orthorhombic SrSeS (space group Cmme, #67), 2 + 2 superlattice / GGA-PBEsol / conduction-band effective mass 0.73 m₀
tetragonal InAlP2 (space group P-4m2, #115) / r²SCAN / conduction-band effective mass 0.32 m₀